With r2SCAN meta-GGA, we obtain for tetragonal Ag2Mg2La (I4/mmm) a perceptual lightness L* of 84, a CIELAB red-green coordinate a* of 4, a b* (CIELAB color) of 5 and a chroma (C*_ab) of 6.
With r2SCAN meta-GGA, we obtain for orthorhombic InAu6Pd (Amm2) an occupation n_5p per In atom of 2.4 and an occupied In 5p band centre relative to E_F of -4.23 eV.
Calculations on orthorhombic GeOsS (Pmn21) with r2SCAN meta-GGA yield a theoretical minimum direct band gap of 1.14 eV and a theoretical band gap with SOC of 0.79 eV.
With r2SCAN+rVV10, we obtain for monoclinic TmEr2Tl3S6 (C2/m) an occupation n_6s per Tl atom of 1.9, an occupied Tl 6s band center relative to the valence band maximum of -4.66 eV, an occupation n_6p per Tl atom of 0.9, an occupation n_5d per Er atom of 1.8, an occupation n_5d per Tm atom of 1.8 and an occupation n_3p per S atom of 4.7.
Calculations on CsSrAlSe3 (Cmcm) with r2SCAN+rVV10 shifted to the HSE06 gap yield a refractive index for 589 nm light polarised parallel to the a-axis of 2.18, a n (E ∥ b, λ = 589 nm) of 2.13 and a refractive index n_c at 589 nm of 2.18.
With r2SCAN meta-GGA, we obtain for tetragonal AgNi2Mg3 (P4/mmm) (remark: metallic, and in good metals electrons carry most of the heat) a B/G ratio of 1.95, a longitudinal sound velocity of 5.10 km s⁻¹, a v_t of 2.82 km s⁻¹, a v_m of 3.14 km s⁻¹, a Θ_D of 377 K and a κ_ph,min of 0.97 W/m-K.
Calculations on tetragonal HgFeS4C4N4 (I-4) with r2SCAN meta-GGA yield a magnetic moment of 0.3 μ_B/atom.
With r2SCAN+rVV10, we obtain for Cu2ZrTe3 (P21/m) a density of states at the Fermi energy including spin-orbit interaction of 0.05 per eV per atom.
Calculations on tetragonal CaSrSi2P4 (I-4) with r2SCAN meta-GGA (remark: elastically unstable) yield a C11 of 144 GPa, a C12 of 57.5 GPa, a C13 of 40.5 GPa, a C33 of 55.4 GPa, a C44 of 29.8 GPa and a C66 of 1.6 GPa.
Calculations on Nd4Si2O7Se3 (I41/amd) with r2SCAN meta-GGA yield an average partial charge on neodymium by Bader partitioning of 2.11 e, an average partial charge on silicon by Bader partitioning of 3.31 e, an average partial charge on oxygen by Bader partitioning of -1.61 e and an average partial charge on selenium by Bader partitioning of -1.26 e.
Calculations on RbGa3P6O20 (C2221) with r2SCAN shifted to the HSE06 gap yield a refractive index for 589 nm light polarised parallel to the a-axis of 1.59, a n (E ∥ b, λ = 589 nm) of 1.58 and a refractive index n_c at 589 nm of 1.58.
Calculations on Mg2Pt5Ge (Pbam) with r2SCAN meta-GGA yield a PDOS(E_F) of platinum 5d orbitals per eV per atom of Pt of 0.094, a PDOS(E_F) of germanium 4s orbitals per eV per atom of Ge of 0.024 and a PDOS(E_F) of germanium 4p orbitals per eV per atom of Ge of 0.13.
With r2SCAN+U, we obtain for triclinic W2AlNiO8 (P1) a mean atomic volume of 10 Å³/atom.
Calculations on tetragonal Co5V4Sb5 (I-4) with r2SCAN + SOC yield a r2SCAN band gap with spin-orbit coupling of 0.87 eV.
With r2SCAN + SOC, we obtain for trigonal In2SiF6 (P-3m1) an energy separation of the spin-split valence bands of 0.00 meV, a linear spin-splitting coefficient for holes of 0.00 eV Å, a conduction band spin-splitting energy of 0.00 meV and a coefficient α of the linear-in-k spin splitting in the conduction band of 0.00 eV Å.
Calculations on A15 SnNb3 (Pm-3n) with r2SCAN meta-GGA yield a mean atoms-in-molecules (AIM) basin volume for Nb of 17.4 Å³ and a mean atoms-in-molecules (AIM) basin volume for Sn of 22.3 Å³.
Calculations on orthorhombic AgMg4Ca (Pmma) with r2SCAN meta-GGA yield a mean atomic volume of 24 Å³/atom.
Calculations on Ag2B2Se3S (C2) with HSE06 hybrid DFT yield a theoretical minimum direct band gap of 2.56 eV and a theoretical band gap with SOC of 2.53 eV.
Calculations on tetragonal Pd2Fe3 (P4/mmm) with r2SCAN meta-GGA yield a mean atomic volume of 13 Å³/atom.
With r2SCAN meta-GGA, we obtain for monoclinic Ta2SeS2 (P21/m) a Ta–S nearest-neighbor distance of 2.41 Å and a Ta–Se nearest-neighbor distance of 2.72 Å.
Calculations on orthorhombic BiFeLa3 (Amm2) with r2SCAN+rVV10 yield a theoretical band gap with SOC of 0.00 eV.
Calculations on TaPd6Cu3 (P21/m) with r2SCAN meta-GGA yield a bulk resistivity times mean free path along the axis where the product is largest of 32.5 ×10⁻¹⁶ Ω m².
With r2SCAN meta-GGA, we obtain for tetragonal RhNiTa4 (I422) an interband part of Im ε(ω) at a photon energy of 3 eV of 18 and an interband part of Im ε(ω) at a photon energy of 5 eV of 12.
With r2SCAN+U, we obtain for Li7Ti5O12 (P1) a mean atomic volume of 9 Å³/atom.